Simulation summary

Within GGA-PBEsol, a neutral O interstitial in TaPt7 (C2/m) (32-atom cell, Ta-rich) is found to have a formation energy E_f of 1.5 eV.